1. CdI2-type PdTe2 (10-10), 10.5 Å film: DFT (PBEsol) (remark: doubtful) electronic density of states near the Fermi level (within about 0.2 eV) 0.293 states/eV per atom
2. CoRu (R-3m), (11-20) surface, 9.0 Å film: DFT (PBEsol) electronic density of states near the Fermi level (within about 0.2 eV) 1.486 states/eV per atom, spin polarization P close to the Fermi level -14.48 %, maximum local spin moment 1.503 Bohr magnetons